LaPd2GeSb [P4/nmm]; r2SCAN+rVV10; formation energy from the elements: -0.96 eV/atom
orthorhombic K2O6Si2Zn [C2221, No. 20]; r2SCAN+rVV10; formation energy from the elements: -2.61 eV/atom